First-principles data

Sc3Ru2RhGa3 [P-62m] was studied in r²SCAN, where its elastic shear modulus equals 31.4 GPa, its Young's modulus (Y) equals 87.5 GPa, its Poisson's ratio equals 0.39, its crystal density equals 7.25 g cm⁻³, its B equals 131 GPa and its universal elastic anisotropy index equals 1.7.
YNi2Rh3 [P6/mmm] was studied in r²SCAN, where its PDOS(E_F) of yttrium 4d orbitals per eV per atom of Y equals 0.23, its PDOS(E_F) of nickel 3d orbitals per eV per atom of Ni equals 0.88 and its PDOS(E_F) of rhodium 4d orbitals per eV per atom of Rh equals 1.00.
Within r2SCAN+U+rVV10, Cl9 Cs2 K1 Mn3 [R3m, no. 160] is found to have an EFG V_zz (K) of 0.29 ×10²¹ V/m², an asymmetry parameter of the electric field gradient at K of 0.00, a K quadrupolar coupling constant C_Q (absolute value) of 0.416 MHz and a highest K NQR frequency of 0.208 MHz.
In2TeO6 [Pnnm] was studied in HSE, where its computed VBM–CBM gap equals 3.40 eV.
C18H14AuCl2PS [P-1, no. 2] was studied in r2SCAN+rVV10 shifted to the HSE06 gap, where its static refractive index n(0) equals 1.92, its high-frequency dielectric constant equals 3.67, its index of refraction at 589 nm equals 1.99, its zero-frequency electronic birefringence Δn(0) equals 0.205, its optical birefringence at 589 nm equals 0.241 and its Abbe number V_d equals 18.
Within r²SCAN, Ca2 In1 O6 Ru1 [P21/c, no. 14] is found to have a ⟨V_Bader⟩(Ca) of 11.5 Å^3, a ⟨V_Bader⟩(In) of 11.2 Å^3, a ⟨V_Bader⟩(Ru) of 9.7 Å^3 and a ⟨V_Bader⟩(O) of 12.9 Å^3.
Within r2SCAN+U, LiAgNiF4 [Imma] is found to have a conduction-band density-of-states effective mass of 0.62 m0, a conduction band effective density of states N_c at 300 K of 1.2e+19 cm⁻³, a gap to the next-higher conduction band in the same spin channel of 1.13 eV, a hole effective mass of 21 m0, a m*_DOS,h of 21 m0 and a 300 K effective density of valence-band states N_V of 2.4e+21 cm⁻³.
Al12 Mg16 Y1 [R3m, no. 160] was studied in r²SCAN, where its PDOS(E_F) of yttrium 4d orbitals per eV per atom of Y equals 0.68 and its PDOS(E_F) of aluminum 3p orbitals per eV per atom of Al equals 0.25.
Cu6 Fe1 O8 [Fm-3m, no. 225] was studied in HSE, where its magnitude of the largest Fe magnetic moment within atomic spheres equals 4.14 μ_B, its magnitude of the largest Cu magnetic moment within atomic spheres equals 0.69 μ_B and its magnitude of the largest O magnetic moment within atomic spheres equals 0.15 μ_B.
3R-NbSe2 was studied in r2SCAN+rVV10, where its R at λ = 450 nm equals 39 %, its R at λ = 550 nm equals 35 %, its R at λ = 633 nm equals 32 % and its R at λ = 650 nm equals 32 %.
Within r2SCAN+rVV10, AsN [Cm] is found to have an elastic shear modulus of 10.0 GPa, a Young's modulus (Y) of 24.7 GPa, a Poisson's ratio of 0.24, a crystal density of 3.14 g cm⁻³, a B of 8.7 GPa and a universal elastic anisotropy index of 17.
Within r²SCAN, In5 Mg2 Zr1 [I4/mmm, no. 139] is found to have a ⟨V_Bader⟩(Mg) of 9.2 Å^3, a ⟨V_Bader⟩(Zr) of 18.4 Å^3 and a ⟨V_Bader⟩(In) of 29.6 Å^3.